r2SCAN+rVV10 run on ordered InSe0.75S0.25 (#186), at 300 K finished: median speed of the phonons responsible for heat conduction along the easiest heat-flow direction = 1.3 km/s, median lifetime of phonons carrying heat along the best-conducting direction = 38 ps
r²SCAN run on MAX-phase V2GaC finished: TCR at 300 K = 0.44 % per K, ρ(77 K) = 1.7 μΩ·cm, lowest 8 nm nanowire resistivity among the three axes at 300 K = 27 μΩ·cm, current-weighted electron mean free path at 300 K = 5.8 nm, transport relaxation time τtr (Drude model, 300 K) = 14 fs, electronic thermal conductivity LσT at 300 K (Wiedemann–Franz) = 34 W m-1 K-1
r2SCAN+SOC run on MgHg2S3 (#44), mobile electrons finished: absolute Seebeck coefficient S(T = 300 K) at doping level N = 1e+18 cm⁻³ = -244 μV K⁻¹, absolute Seebeck coefficient S(T = 300 K) at doping level N = 1e+19 cm⁻³ = -89 μV K⁻¹, absolute Seebeck coefficient S(T = 300 K) at doping level N = 1e+20 cm⁻³ = -26 μV K⁻¹
r²SCAN run on CsWF7 (#205) (remark: without LO-TO splitting) finished: highest-frequency Γ mode without LO–TO splitting = 698 cm⁻¹
r2SCAN+SOC run on SrAl2Si2 (P-3m1) (remark: The undoped crystal's own electrons and holes change the coefficient by 10 μV/K or more up to 10²⁰ per cm³ at 300 K, up to 10²⁰ at 600 K and up to 10²¹ at 900 K, and the second set's often at heavier doping and lower temperature too. Those values, of which some even have their sign reversed, hang on the overlap, and on giving electrons and holes the same relaxation time. r2SCAN can close a real gap. HSE06 gives these bands no gap) finished: σ/τ at zero doping and T = 300 K = 27 ×10¹⁸ per Ω m s, σ/τ at zero doping and T = 600 K = 32 ×10¹⁸ per Ω m s, σ/τ at zero doping and T = 900 K = 39 ×10¹⁸ per Ω m s
r²SCAN run on CrB-type HfPt finished: TCR at 300 K = 0.35 % per K, ρ(77 K) = 3.9 μΩ·cm, lowest 8 nm nanowire resistivity among the three axes at 300 K = 23 μΩ·cm, current-weighted electron mean free path at 300 K = 9.8 nm, transport relaxation time τtr (Drude model, 300 K) = 15 fs, electronic thermal conductivity LσT at 300 K (Wiedemann–Franz) = 38 W m-1 K-1
r2SCAN+SOC run on Mg6SnO8 (#225), holes finished: absolute Seebeck coefficient S(T = 300 K) at doping level N = 1e+18 cm⁻³ = 756 μV K⁻¹, absolute Seebeck coefficient S(T = 300 K) at doping level N = 1e+19 cm⁻³ = 558 μV K⁻¹, absolute Seebeck coefficient S(T = 300 K) at doping level N = 1e+20 cm⁻³ = 359 μV K⁻¹, absolute Seebeck coefficient S(T = 300 K) at doping level N = 1e+21 cm⁻³ = 160 μV K⁻¹
r²SCAN run on ordered Mg2Sn0.5Ge0.5 (#166) finished: rms vibrational amplitude of magnesium along a single axis at T = 298 K = 0.107 angstrom, rms vibrational amplitude of tin along a single axis at T = 298 K = 0.093 angstrom, rms vibrational amplitude of germanium along a single axis at T = 298 K = 0.092 angstrom